{"formula": "Sc8CoCu2", "sg": "C2/m", "case": "(201) surface", "xc": "r2SCAN", "workfunction [eV]": 2.85}